Calculations on BiAgLi$_{2}$Br$_{6}$ [R3, #146] with PBEsol yield a K$_{0}$ of 26 GPa.